Simulation summary

r²SCAN+rVV10 gives regular Si-Si bonding site near the interface of Si(001) with SiO2 (0.2 Å into the amorphous SiO2 from interface 2, total charge 0, reaction: Si-Si + H2O → Si-OH + H-Si) (remark: one path at one site in one model; the bonds that change differ from those named; an end point may not be fully relaxed; not checked against measurements) an E_IS − E(site⁰) − E(H2O, gas) of -0.38 eV, a TS energy referenced to the separated reactants, neutral site and gas-phase H2O of 1.86 eV and a ΔE_FS vs. neutral site + H2O(g) of -0.03 eV.